DFT results

Hf$_{4}$RhZn (P4/mmm, No. 123) by r2SCAN => bulk modulus 135 GPa
La$_{4}$Y$_{5}$Sc$_{2}$ (C2/m, No. 12) by r2SCAN => bulk modulus 34 GPa